{"formula": "a free-standing (101) film of 8 cation layers cut from polar orthorhombic (Pca21) Hf0.5Zr0.5O2", "case": "polar axis c, Hf and Zr in alternate planes, with 2 × (O replaced by 2 F) on each face per 37 Å² cell", "xc": "r2SCAN+rVV10", "remark": "not checked against measurements; includes the effect of the field from its faces' net charge; it may have no barrier to the lower form; only metastable", "surface excess energy per unit area, averaged over the top and bottom surfaces and referenced to the crystal and free HF and H2O at 0 K [J/m²]": -0.171, "ΔE vs. bulk m-phase (P21/c) and free HF and H2O at 0 K [meV per cation]": -10.5, "ΔE above the lowest-energy configuration found for the same film [meV per cation]": 49}